First-principles data

bare (111)-oriented copper surface, surface Cu atom (bonded to 9 Cu, and to Si of the adsorbate; level with the adsorbate-free surface's top heavy atom; one of 2 alike) beside reacted SiH3(OH) (split into H3OSi (on Cu) and H (on Cu)), coverage 1.14 per nm² by r2SCAN on r2SCAN+rVV10 geometries (remark: other products may be lower) => ground-state Bader charge of Cu -0.05 e, net Bader charge of the core-ionized copper atom, core-hole charge included 0.45 e, highest minus lowest initial-state Cu 2p3/2 core-level shift (CLS) among like atoms 0.06 eV